| formula | space group | case | functional | spectral reflectance at 589 nm [%] | n at 589 nm | optical constant k at λ = 589 nm | n at 193 nm | optical constant k at λ = 193 nm |
|---|---|---|---|---|---|---|---|---|
| Ti3Fe4Sn | P4/mmm | on the lattice of Ti3Fe4Ga | mBEEF | 55.28 | 5.335 | 2.754 | 1.321 | 2.567 |